Formula & System & Method & Remark & Result \\
\hline
bare TiN(100) & reaction NiCp2 → Ni(C5H5)* + C5H5* (NiCp2 = bis(cyclopentadienyl)nickel) at a full inhibitor layer of butanethiol (bound by BuSH → C4H9S* + ½ H2; 5.6 per nm²), 1.78 nm² cell & rev-vdW-DF2//r2SCAN+rVV10 & not checked against measurements; from a constrained structure, not a true saddle; the inhibitors move aside, over an unknown barrier; the reference layer relaxed to a lower form & transition-state energy referenced to the reactants at infinite separation 6.36 eV; transition-state energy relative to the adsorbed state 6.71 eV; change in transition-state energy on inhibition, inhibited minus uninhibited, most favourable site on each surface 7.87 eV \\
0.50 ML O/W(110) in the (2×1) phase (3-fold hollow sites) & reaction MoCl5 → MoCl4* + Cl* at a full inhibitor layer of (dimethylamino)trimethylsilane (bound by SiMe3(NMe2) → SiC3H9* + C2H6N*; 1.2 per nm²), 1.70 nm² surface unit cell & rev-vdW-DF2//r2SCAN+rVV10 & not checked against measurements & transition-state energy referenced to the reactants at infinite separation -0.98 eV \\
bare Cu(111) & reaction Ru(EtCp)(dmpd) → Ru(dmpd)* + EtCp* (Ru(EtCp)(dmpd) = (2,4-dimethylpentadienyl)(ethylcyclopentadienyl)ruthenium) at a full inhibitor layer of aniline (bound by aniline → C6H6N* + ½ H2; 5.4 per nm²), 1.48 nm² cell & r2SCAN+rVV10 & not checked against measurements; a surface atom is drawn up, over an unknown barrier; from a constrained structure, not a true saddle & transition-state energy referenced to the reactants at infinite separation 2.94 eV; transition-state energy relative to the adsorbed state 3.47 eV; change in transition-state energy on inhibition, inhibited minus uninhibited, most favourable site on each surface 2.92 eV \\
amorphous HfO2 with 6.7 × 10¹⁴ F atoms/cm² & reaction Ru(tmm)(CO)3 → Ru(tmm)(CO)2* + CO (Ru(tmm)(CO)3 = tricarbonyl(trimethylenemethane)ruthenium) at a full inhibitor layer of aniline (bound by aniline → aniline*; 3.3 per nm²), 1.19 nm² surface unit cell & r2SCAN+rVV10 & not checked against measurements; from a constrained structure, not a true saddle; one patch of a glass that a learned potential made; the slab has a lower form & transition-state energy referenced to the reactants at infinite separation 1.91 eV; transition-state energy relative to the adsorbed state 2.52 eV; change in transition-state energy on inhibition, inhibited minus uninhibited, most favourable site on each surface 1.28 eV \\
bare Ru(0001) & reaction [C4H10O3Si]H* + RuO4 → [C4H10O3Si]ORuO2(OH)* at a full inhibitor layer of butyltrihydroxysilane (bound by Si(nBu)(OH)3 → SiC4H11O3* + ½ H2; 5.1 per nm²), 1.57 nm² cell & r2SCAN+rVV10 & not checked against measurements & transition-state energy referenced to the reactants at infinite separation 0.53 eV; ΔE, separated reactants → adsorbed products -1.74 eV \\
amorphous SiO2 surface bearing 4.1 OH groups per nm² & reaction [C8H17O3P]H* + MoCl5 → [C8H17O3P]MoCl4* + HCl at a full inhibitor layer of octylphosphonic acid (bound by OctPO3H2 + OH* → PC8H18O3* + H2O; 4.1 per nm²), less one molecule per cell,, 1.45 nm² surface unit cell & rev-vdW-DF2//r2SCAN+rVV10 & not checked against measurements; from a constrained structure, not a true saddle; one patch of a glass that a learned potential made; the products lie above the transition state; the reference layer relaxed to a lower form; the slab has a lower form & transition-state energy referenced to the reactants at infinite separation 0.65 eV \\